Formula & Space group & Case & Method & Remark & Result \\
\hline
hcp yttrium & - & (101̄0)-oriented surface, 15.6 Å thick & rVV10 & - & DOS within ~0.2 eV of EF 1.982 states/eV per atom \\
Au1 Be1 & P2₁3 & (001)-oriented surface, 4.7 Å thick & PBEsol & - & DOS within ~0.2 eV of EF 0.378 states/eV per atom \\
Bi1 Cu2 Sn1 & P6̄m2 & (112̄0)-oriented surface, 8.5 Å thick & PBEsol & doubtful & DOS within ~0.2 eV of EF 0.365 states/eV per atom \\
rock salt cadmium oxide & - & (001)-oriented surface, 14.1 Å thick & WC & - & DOS within ~0.2 eV of EF 0.203 states/eV per atom \\
N4 Nb2 Ta1 Zr1 & P3m1 & (112̄0)-oriented surface, 4.5 Å thick & r2SCAN+D3(BJ)-ATM & - & DOS within ~0.2 eV of EF 0.645 states/eV per atom \\
Au1 Pt1 & R3̄m & - & PBEsol & - & DOS within ~0.2 eV of EF 0.607 states/eV per atom; mean carrier speed at the Fermi energy 6.270 10⁵ m/s \\
Ge1 Ti1 Y1 & P4/nmm & (100)-oriented surface, 10.0 Å thick & PBEsol & - & DOS within ~0.2 eV of EF 1.290 states/eV per atom \\
ordered TiGe₀.₅Si₁.₅ & C2 & (100)-oriented surface, 8.5 Å thick & PBE & - & DOS within ~0.2 eV of EF 0.487 states/eV per atom \\
gallium (Ga) & Cmce & (010)-oriented surface, 15.5 Å thick & PBE+D3(BJ) & doubtful & DOS within ~0.2 eV of EF 0.502 states/eV per atom \\
Ba2IrO4 & - & (001) film, about 13 Å thick (on the ordered crystal's own axes) & r2SCAN & - & DOS within ~0.2 eV of EF 0.470 states/eV per atom \\
θ-Al₂Cu & - & (101)-oriented surface, 9.4 Å thick & PBEsol & - & DOS within ~0.2 eV of EF 0.413 states/eV per atom \\
indium (In) & I4̄3d & (001)-oriented surface, 5.6 Å thick & PBEsol & - & DOS within ~0.2 eV of EF 0.481 states/eV per atom \\
Co1 Mo1 & P4/mmm & - & PBE & doubtful & DOS within ~0.2 eV of EF 0.620 states/eV per atom \\
B20 manganese monosilicide & - & (001)-oriented surface, 8.9 Å thick & PBEsol & - & DOS within ~0.2 eV of EF 0.570 states/eV per atom; spin polarization around the Fermi energy -38.83 %; maximum local spin moment 2.708 μ_B \\
pyrite-type ruthenium dioxide & - & (110)-oriented surface, 3.4 Å thick & AM05 & - & DOS within ~0.2 eV of EF 0.816 states/eV per atom \\
WP & - & (100) film, about 9 Å thick, with Sb for the outermost P & AM05 & - & DOS within ~0.2 eV of EF 0.624 states/eV per atom \\
vanadium disulfide (VS₂) & P3̄m1 & - & PBE+D3(BJ) & - & DOS within ~0.2 eV of EF 0.696 states/eV per atom; mean carrier speed at the Fermi energy 3.363 10⁵ m/s \\
B2 Co1 Fe3 & Fmm2 & - & LDA & - & DOS within ~0.2 eV of EF 0.787 states/eV per atom; spin polarization around the Fermi energy -1.33 %; maximum local spin moment 1.604 μ_B \\
rutile VO2 & P42/mnm & (001) surface, 5.6 Å film & PBEsol & - & DOS within ~0.2 eV of EF 0.510 states/eV per atom; spin polarization around the Fermi energy 91.80 %; maximum local spin moment 1.098 μ_B \\
NdCo2Ge2 & I4/mmm & - & PBEsol & not the ground state & DOS within ~0.2 eV of EF 1.414 states/eV per atom; spin polarization around the Fermi energy 56.48 %; maximum local spin moment 3.011 μ_B \\
Co2NiSi6 & I4/mmm & (100) surface, 3.8 Å film & PBE & - & DOS within ~0.2 eV of EF 0.485 states/eV per atom \\
Sb2 Si1 Zn1 & P3m1 & - & LDA & - & DOS within ~0.2 eV of EF 0.284 states/eV per atom \\
ordered W₀.₅Mo₀.₅ & Cmmm & - & PBE+rVV10L & - & DOS within ~0.2 eV of EF 0.532 states/eV per atom \\
Hf1 N3 Zr2 & Immm & - & PBE & - & DOS within ~0.2 eV of EF 0.328 states/eV per atom; GH 151.8 GPa; VRH Young's modulus 380.1 GPa; νH 0.252; longitudinal acoustic velocity (polycrystalline average) 7.013 km/s; polycrystalline transverse sound velocity 4.040 km/s \\